formula & symmetry & system & functional & remark & result \\
\hline
γ-trititanium pentaoxide & - & chromium atom occupying a titanium lattice site (site 2 of 2), 1 in every 12 substituted & DFT-HSE06 & doubtful: the cells may be in different spin or electronic states, so their differences needn't come from the stated change & density of electronic states g(E) within roughly 0.4 eV on either side of the Fermi level 0.017 states/eV per atom \\
CrPd3Au2 & P2/m & Ag substituting for Pd (next to 6 Au, 2 Cr and 4 Pd), 1 in 12 & DFT-HSE06 & - & density of electronic states g(E) within roughly 0.4 eV on either side of the Fermi level 0.318 states/eV per atom; cell spin magnetic moment 0.000 Bohr magnetons; largest local magnetic moment (spin contribution) 3.873 Bohr magnetons \\
MoCrCN & P-3m1, no. 164 & neutral nitrogen interstitial, calculated in a cell of 32 atoms & DFT-HSE06 & - & density of electronic states g(E) within roughly 0.4 eV on either side of the Fermi level 0.259 states/eV per atom \\
Ni$_{9}$Hf$_{2}$Ca & R-3m, no. 166 & neutral hafnium-on-nickel antisite (site 2 of 3), calculated in a cell of 36 atoms & DFT-r2SCAN & - & density of electronic states g(E) within roughly 0.4 eV on either side of the Fermi level 0.823 states/eV per atom; cell spin magnetic moment 0.000 Bohr magnetons; largest local magnetic moment (spin contribution) 0.000 Bohr magnetons \\
Cu3AsS2Se2 & Fmm2 & Sb substituting for As, 1 in 4 & DFT-HSE06 & - & density of electronic states g(E) within roughly 0.4 eV on either side of the Fermi level 0.019 states/eV per atom \\
Ga$_{2}$VO$_{4}$ & Imma, no. 74 & neutral oxygen interstitial, calculated in a cell of 28 atoms & r²SCAN+D3(BJ) & - & density of electronic states g(E) within roughly 0.4 eV on either side of the Fermi level 0.180 states/eV per atom; cell spin magnetic moment 0.000 Bohr magnetons; largest local magnetic moment (spin contribution) 2.175 Bohr magnetons \\
AgAuPdSc & I-4m2, no. 119 & neutral palladium monovacancy, calculated in a cell of 32 atoms & DFT-HSE06 & - & density of electronic states g(E) within roughly 0.4 eV on either side of the Fermi level 0.361 states/eV per atom \\
Nb$_{4}$Hf$_{2}$CN$_{5}$ & P3m1, no. 156 & neutral nitrogen monovacancy (site 1 of 5), calculated in a cell of 48 atoms & DFT-r2SCAN & - & density of electronic states g(E) within roughly 0.4 eV on either side of the Fermi level 0.316 states/eV per atom \\
Sn3Te & P4/mmm & I substituting for Te, 1 in 8 & WC & - & density of electronic states g(E) within roughly 0.4 eV on either side of the Fermi level 0.471 states/eV per atom \\
Pt$_{2}$LaSrP$_{2}$ & P6$_{3}$/mmc, no. 194 & neutral lanthanum monovacancy, calculated in a cell of 36 atoms & DFT-r2SCAN & - & density of electronic states g(E) within roughly 0.4 eV on either side of the Fermi level 0.378 states/eV per atom \\
Y$_{6}$BSe$_{3}$S$_{2}$ & C2/m, no. 12 & - & DFT-HSE06 & - & density of electronic states g(E) within roughly 0.4 eV on either side of the Fermi level 0.299 states/eV per atom \\
HfTa2Nb2 & R-3m & neutral Ta-on-Hf antisite, 35-atom cell & r²SCAN+SOC & - & density of electronic states g(E) within roughly 0.4 eV on either side of the Fermi level 1.297 states/eV per atom \\
PtRh$_{3}$Ca$_{2}$ & R-3m, no. 166 & barium atom occupying a calcium lattice site, 1 in every 8 substituted & rev-vdW-DF2 & - & density of electronic states g(E) within roughly 0.4 eV on either side of the Fermi level 0.880 states/eV per atom \\
Al$_{3}$Rh$_{2}$Hf$_{3}$ & P-62m, no. 189 & germanium atom occupying an aluminum lattice site, 1 in every 9 substituted & DFT-PBEsol & - & density of electronic states g(E) within roughly 0.4 eV on either side of the Fermi level 0.470 states/eV per atom \\
In$_{3}$AgPdIrY$_{3}$ & P3, no. 143 & tin atom occupying an indium lattice site, 1 in every 9 substituted & DFT-PBEsol & - & density of electronic states g(E) within roughly 0.4 eV on either side of the Fermi level 0.529 states/eV per atom \\
CuS$_{2}$ (copper disulphide) & R-3m, no. 166 & neutral copper-on-sulfur antisite, calculated in a cell of 24 atoms & r²SCAN+D3(BJ) & - & density of electronic states g(E) within roughly 0.4 eV on either side of the Fermi level 0.383 states/eV per atom \\
AlRh$_{4}$La$_{2}$Ge$_{3}$ & P-4m2, no. 115 & neutral aluminum interstitial, calculated in a cell of 30 atoms & vdW-DF-cx & - & density of electronic states g(E) within roughly 0.4 eV on either side of the Fermi level 0.542 states/eV per atom \\
AgPt$_{2}$Mo & P4/mmm, no. 123 & neutral silver-on-molybdenum antisite, calculated in a cell of 32 atoms & DFT-HSE06 & - & density of electronic states g(E) within roughly 0.4 eV on either side of the Fermi level 0.485 states/eV per atom \\
Ga$_{3}$Co$_{2}$RuSc$_{3}$ & P31m, no. 157 & - & SOGGA & - & density of electronic states g(E) within roughly 0.4 eV on either side of the Fermi level 0.827 states/eV per atom; near-E$_{F}$ spin polarization -4.16 %; largest local magnetic moment (spin contribution) 0.285 Bohr magnetons \\
AgSrBaB$_{2}$S$_{6}$ & Cm, no. 8 & - & TM & - & density of electronic states g(E) within roughly 0.4 eV on either side of the Fermi level 0.141 states/eV per atom \\
SnTaSc$_{2}$Ba$_{4}$O$_{12}$ & I4/mmm, no. 139 & - & WC & - & density of electronic states g(E) within roughly 0.4 eV on either side of the Fermi level 0.511 states/eV per atom \\
Pd$_{3}$YBa$_{2}$Sb$_{4}$ & C222, no. 21 & platinum atom occupying a palladium lattice site (4-fold site), 1 in every 9 substituted & DFT-PBEsol & - & density of electronic states g(E) within roughly 0.4 eV on either side of the Fermi level 0.375 states/eV per atom \\
Pd$_{5}$Ti$_{3}$ & P4/mmm, no. 123 & sodium atom occupying a titanium lattice site (next to 10 Pd and 4 Ti), 1 in every 12 substituted & DFT-HSE06 & - & density of electronic states g(E) within roughly 0.4 eV on either side of the Fermi level 0.523 states/eV per atom \\
Ag$_{4}$CaSr$_{3}$ & P4/mmm, no. 123 & neutral strontium monovacancy (site 1 of 3), calculated in a cell of 32 atoms & DFT-PBEsol & - & density of electronic states g(E) within roughly 0.4 eV on either side of the Fermi level 0.679 states/eV per atom \\